Computed values

Ga₃AlAs₂Sb₂ in No. 25, +1.6% biaxial strain in (100), no Poisson relaxation by TASK => computed bandgap 0.71 eV
I₈Br₃Cl in No. 1 by HSE06+D3(BJ) => average volume per atom 39.1 A^3/atom
Ca₂Ge₃ (calcium germanide) in No. 12 by r2SCAN => computed bandgap 0.00 eV
HfSSe in No. 156 by r2SCAN+D3(BJ) => lattice parameter a 3.690 Å, cell length c 18.14 Å, crystallographic density D_x 6.745 g cm⁻³, average nearest-neighbor distance 2.597 Å